C for Ge in plane 1 (site 3, with 3 Ti, 1 Ge and 1 Si as neighbours) at a contact of amorphous Ti0.50(Si,Ge)0.50 on Si0.5Ge0.5, sample 13 by HSE06 + SOC => segregation energy from the bulk -0.17 eV, shift of the electron barrier 0.196 eV
boron dopant replacing silicon at site 1 of atomic plane 3 (coordinated by 4 Si) at the interface between silicon and amorphous Ti0.50Si0.50, sample 5 by r2SCAN (our DFT code, on VASP's structure, k points: 4) => segregation energy from the bulk -1.06 eV, shift of the electron barrier 0.402 eV
As for Si in plane 3 (site 4, with 4 Si as neighbours) at a contact of amorphous Ti0.50Si0.50 on Si, sample 26 by HSE06 (VASP, unrelaxed, k points: 2) => segregation energy from the bulk -0.27 eV, shift of the electron barrier -0.313 eV
Sn in a void of the film (site 1, with 4 Ti and 5 Si as neighbours) at a contact of amorphous Ti0.50Si0.50 on Si, sample 23 by r2SCAN (our DFT code, unrelaxed, spin orbit: False) => segregation energy from the bulk 0.88 eV, shift of the electron barrier -0.174 eV
Ga-for-Ge substitution at plane 4, site 3 (2 Ge + 2 Si coordination) in a-Ti0.50(Si,Ge)0.50-on-Si0.5Ge0.5 contact sample 10 by HSE06 + SOC => segregation energy from the bulk -0.46 eV, shift of the electron barrier 0.575 eV
As dopant occupying the Ge position surrounded by 1 Ti and 3 Si within amorphous Ti0.50(Si,Ge)0.50 in contact with Si0.5Ge0.5 (site 3 of sample 7) by r2SCAN (VASP, unrelaxed) => segregation energy from the bulk -0.95 eV, shift of the electron barrier -0.110 eV
Sb-for-Ge substitution at plane 4, site 3 (1 Ge + 3 Si coordination) in a-Ti0.50(Si,Ge)0.50-on-Si0.5Ge0.5 contact sample 6 by HSE06 + SOC => segregation energy from the bulk -0.59 eV, shift of the electron barrier -0.707 eV
Si/amorphous Ti0.50Si0.50 interface (sample 14) with Ga in place of Si at site 3 of layer 2 (neighboring atoms: 2 Ti and 4 Si) by r2SCAN (VASP, relaxed, k points: 4) => segregation energy from the bulk -1.27 eV, shift of the electron barrier 0.08 eV, volume added by the dopant 2.60 Å³